Calculated properties

* arsenic sulfoiodide (AsSI) in P2₁/c, monoclinic: r2SCAN+rVV10 volume 29.1 Å^3/atom
* Dy-Pt-Ga compound DyPt₂Ga₂ in P4/nmm, tetragonal: r2SCAN, Reuss's bound at 300 K r2SCAN Reuss-averaged bulk modulus at 300 K 138.2 GPa